Computed values

Formula	Space group	Case	Functional	Result
FeIO6Rb	P312	under 10 GPa	revPBE0	maximum site-projected spin moment 1.886 μB
Ge2Ni2Np	P4/mmm	+1.5% strain along [001], no Poisson relaxation	PBEsol+SOC	maximum site-projected spin moment 3.198 μB; magnitude of the largest atomic orbital magnetic moment 3.241 μB